Calculated properties

r²SCAN predicts that SnHg<sub>3</sub>S<sub>4</sub> (P-43m, no. 215) ((001) in-plane biaxial strain of +2%, no out-of-plane cell relaxation) (remark: doubtful) has a hole mass (harmonic mean over directions) of 0.992 m_e.
PBEsol predicts that ScCr4C4 (I4/m) has a volume of 9.9 Å³/atom.
r²SCAN gives triclinic cupric tungstate (P-1, no. 2) (under uniaxial strain of +3% in the [001] direction, other dimensions fixed) a density of states within about 0.4 eV of the Fermi level of 0.350 states/eV per atom, an energy relative to the unstrained cell of 4.211 meV/atom and a uniaxial stress, positive in tension of 4.316 GPa.
PBEsol predicts that LaScO (P4/nmm) has a volume of 24.5 Å³/atom.